First-principles data

- amorphous In-Ga-Zn oxide (In:Ga:Zn = 2:1:1), O atom (bonded to 2 In and 2 Zn at 1.97 to 2.24 Å), defect-free, quenched sample 5: LAK on r²SCAN geometries (remark: such values missed their lab check; a learned potential made the glass) NQCC C_Q for ¹⁷O -1.95 MHz
- CH₃C(a) → CH₂C(a) + H(a) on RhAl(110)-Al/Rh: r²SCAN+rVV10//rev-vdW-DF2 (remark: the same calculation in rev-vdW-DF2 missed its lab check) activation barrier relative to the adsorbed reactant 0.61 eV
- low-density a-InGaZnO₄ (ρ = 4.75 g/cm³), O atom (bonded to 1 In and 2 Ga; 2.85 Å from the defect) at an O vacancy (charge 0; the missing O was bonded to 2 In and 1 Ga; nearest metals Ga at 1.6 Å, In at 1.8 Å, In at 2.4 Å, Ga at 3.4 Å and In at 3.6 Å): r2SCAN meta-GGA (remark: such values missed their lab check; a learned potential made the glass) NQCC C_Q for ¹⁷O 5.18 MHz, η (EFG) 0.16
- gas-phase dissociative ionization e⁻ + SeMeBr → SeBr + CH3⁺ + 2 e⁻: r²SCAN-D4//ωB97X-D3(BJ) (remark: not checked against measurements) 0 K thermochemical limit for the reaction 12.51 eV
- transition state of the gas-phase abstraction Ru(chd)(CO)3 + NH2 → Ru(cyclo[CH2CHCHCHCHCH])(CO)3 + NH3, doublet path; chd: 1,3-cyclohexadiene: ωB97X-D3(BJ) length of the C-H bond being cleaved 1.25 Å, Mayer bond order of the breaking C–H bond 0.60, bond-forming N···H distance 1.38 Å, forming-bond N-H Mayer BO 0.45
- BN (F-43m), Znᵢ defect, N_defect = 1e20 cm^-3, charge state +2, free-carrier scattering omitted: PBEsol (partly with r²SCAN force constants) + T-matrix and Boltzmann transport (remark: the same calculation in r2SCAN missed its lab check on dopants that give free carriers; the defect's scattering is probably a little low; from a small supercell, whose images affect the defect strongly) κ_ph at room temperature for a 20 nm phonon-boundary scattering length 50.3 W/(m·K), κ_ph at room temperature for a 100 nm phonon-boundary scattering length 107 W/(m·K), κ_ph at room temperature for a 1000 nm phonon-boundary scattering length 167 W/(m·K)
- amorphous SiO₂ with 4.1 OH/nm², (cyclopentadienyl)tris(dimethylamido)hafnium adsorbed on a full inhibitor layer of 1,3-dimethylimidazol-2-ylidene (bound by IMe + H* → C5H9N2*; 0.7 per nm²), 10 Pa gas pressure, 1.45 nm² cell: transition-state theory on ωB97M-V//r²SCAN+rVV10 (remark: not checked against measurements; one patch of a glass that a learned potential made; the slab has a lower form; with estimated vibrations) log10 θ_eq of the intact molecule at 250 °C, neglecting reactions -8.7
- Ga₂O₃ with an amorphous structure, O atom (bonded to 3 Ga; 2.91 Å from the defect) at an O vacancy holding one H (charge -1; as H on metal; the missing O was bonded to 3 Ga; nearest metals Ga at 1.7 Å, Ga at 1.9 Å, Ga at 2.3 Å, Ga at 3.4 Å and Ga at 3.6 Å): r2SCAN meta-GGA (remark: not checked against measurements; a learned potential made the glass; metals trap two of the electrons, and in HSE06 such forms are almost never as stable as charge +1; without the cell's charged background, about 0.2 eV higher per unit of positive charge; with the core hole its sign may differ) initial-state ΔBE(O 1s) vs. the O mean in the defect-free film -0.51 eV, initial-state chemical shift of the O 1s XPS binding energy from the same atom's defect-free value 0.08 eV
- gas-phase dissociative electron attachment e⁻ + Mo(NtBu)2(NH2)2 → Mo(NtBu)(NH2)2 + NtBu⁻: B2GP-PLYP-D3(BJ)//ωB97X-D3(BJ) (remark: not checked against measurements; a ground state's spin is unsure) 0 K thermochemical limit for the reaction 5.10 eV
- yttrium cobalt silicide (YCo₂Si₂) (I4/mmm): LAK (remark: not checked against measurements) spin-summed Fermi surface area 19.1 Å⁻², average carrier speed at the Fermi level 5.73 ×10⁵ m/s, density of states at the Fermi level 0.315 states/(eV atom)
- [La(NH₂OH)(H₂O)₇]³⁺ in aqueous solution, dodecahedral, singlet, ligand bound by 1 O on N, protonated at amine N; ligand, in any protonation state: hydroxylamine: ωB97M-V/SMD//B3LYP-D4 with no outer waters IAO-derived charge on the lanthanum atom 1.76 e, IAO fragment charge of the NH₂OH ligand 0.22 e, mean net charge per inner-sphere water molecule in the intrinsic atomic orbital basis 0.14 e, highest IAO charge on any H atom 0.430 e
- gas-phase DEA reaction MoOI₂ + e⁻ → MoI₂⁻ + O: r²SCAN-D4//ωB97X-D3(BJ) (remark: not checked against measurements) 0 K thermochemical limit for the reaction 3.90 eV
- shorted thin-film capacitor of wurtzite-structured GaN(0001) with N-terminated ZrN(111) as top and bottom electrodes, 8-cation-layer monodomain film, abrupt interfaces, NaCl-type ZrN strained to match: PBEsol on r²SCAN+rVV10 geometries (remark: the same calculation in HSE06 missed its lab check; carriers spilled into the film in r2SCAN+rVV10, so barriers and fields reflect a pinned band edge, not the interface; in GaN, electron barriers came out too high and hole barriers too low) electron SBH at the interface on the tail side of the polarization vector -0.56 eV, electron barrier height for polarization directed toward the interface 0.54 eV, hole barrier Φ_h at the interface with negative bound polarization charge 2.46 eV, Schottky barrier for holes Φ_Bp (P toward the contact) 1.37 eV
- O at the coherent twin boundary of a Σ3 (111)[1-10] symmetric tilt bicrystal of fcc Rh, 1.33 solute atoms/nm²: GGA-PBEsol (remark: the same calculation in r2SCAN missed its lab check; the solute's site lies off the boundary plane) impurity segregation energy at its preferred segregation site, relative to its preferred site in bulk rhodium (negative if bound) -0.04 eV
- calcium gold germanide (CaAu₂Ge₂) (I4/mmm), r2SCAN-relaxed structure: r²SCAN with spin–orbit coupling + Boltzmann transport with a constant relaxation time (remark: the same calculation in r2SCAN missed its lab check on Hall coefficients for a constant mean free path) initial slope dρ_H/dB of the ordinary Hall resistivity for B ∥ a at 295 K (negative if electron-like) 1.54 ×10⁻¹⁰ m³/C, low-field ordinary R_H (295 K, H ∥ c) -0.638 ×10⁻¹⁰ m³/C, ordinary Hall effect (OHE) coefficient averaged over orientations at 295 K (weak field, negative for electrons) 0.814 ×10⁻¹⁰ m³/C
- gas-phase ion-pair formation e⁻ + Rh(acac)(chd) → Rh(chd)⁺ + acac⁻ + e⁻, acac: acetylacetonato, chd: 1,3-cyclohexadiene: ωB97M-V//ωB97X-D3(BJ) (remark: not checked against measurements) 0 K thermochemical limit for the reaction 7.51 eV
- single gas-phase pair of neutral Cl and Ag atoms, lowest electronic state found, classical scattering, repulsive part of the potential, Cl projectile on a stationary Ag target, lab-frame energy: scalar-relativistic r²SCAN (remark: not checked against measurements) nuclear stopping cross section at 133 eV 189 eV Å², nuclear stopping cross section at 399 eV 354 eV Å², nuclear stopping cross section at 1329 eV 637 eV Å², nuclear stopping cross section at 3986 eV 930 eV Å²
- gaseous Mg(CF3)2: PBE0-D3(BJ) dipole moment 0.01 D, HOMO level -8.11 eV, calculated HOMO-LUMO energy gap 6.40 eV, zero-point vibrational energy 67.0 kJ mol⁻¹, S° at T = 298 K 413 J/(mol K), harmonic IR peak position of the most intense band 1040 1/cm
- interstitial H in amorphous In-Ga-Zn oxide (In:Ga:Zn = 10:1:1), Fermi level at the conduction band minimum, against ½H2: r2SCAN meta-GGA (remark: a learned potential made the glass; the activation energy is too high, to judge by measurements) σ(E_f,min + E_m,LR) over samples, q = +1 0.11 eV
- the gas-phase reaction SnMe3(NiPr2) → SnHMe3 + iPrN=CMe2: PBE0-D3(BJ) (remark: not checked against measurements) ΔH_298K for the reaction 66.0 kJ mol⁻¹, entropy change of the reaction at 298 K and 1 bar 186 J/(mol K)
- isolated slab with 6 metal-atom layers built from bulk ferroelectric Pca21 HfO₂ in the (001) orientation, polar axis along c, 2 H₂O adsorbed on each surface and 1 H⁺ transferred from the positive to the negative surface per 26 Å² cell: r²SCAN+rVV10 (remark: not checked against measurements) relative change in interlayer spacing from the bulk value for cation layers 1 and 2 (layer 1 at the positive face of the polarisation) -0.2 %, relative change in interlayer spacing from the bulk value for cation layers 2 and 3 (layer 1 at the positive face of the polarisation) -0.5 %, relative change in interlayer spacing from the bulk value for cation layers 3 and 4 (layer 1 at the positive face of the polarisation) -0.2 %, relative change in interlayer spacing from the bulk value for cation layers 4 and 5 (layer 1 at the positive face of the polarisation) 0.1 %, relative change in interlayer spacing from the bulk value for cation layers 5 and 6 (layer 1 at the positive face of the polarisation) -0.5 %
- wurtzite AlN doped with 33.3% La on the cation sites, (0001) monodomain film, in-plane biaxial strain -3%, a single quasi-random Al₃₂La₁₆N₄₈ configuration: DFT-LDA (remark: not checked against measurements) piezoelectric tensor element e31 -1.04 C/m², piezoelectric tensor element e15 -0.95 C/m², e31,f piezoelectric coefficient of a substrate-clamped film -1.33 C/m²
- gaseous Rh(NH2)(OAc)2, name: bis(acetato)(amido)rhodium: B2GP-PLYP-D3(BJ)//ωB97X-D3(BJ) singlet-to-triplet electronic energy change 0.43 eV
- single gas-phase pair of neutral O and Ne atoms, lowest-energy state found, with respect to the isolated atoms: scalar-relativistic r²SCAN (remark: not checked against measurements) pair potential V(r) at r = 1.3 Å 4.741 eV, pair potential V(r) at r = 1.4 Å 3.784 eV, pair potential V(r) at r = 1.5 Å 2.977 eV, pair potential V(r) at r = 1.6 Å 1.912 eV, pair potential V(r) at r = 1.8 Å 0.770 eV, pair potential V(r) at r = 2 Å 0.294 eV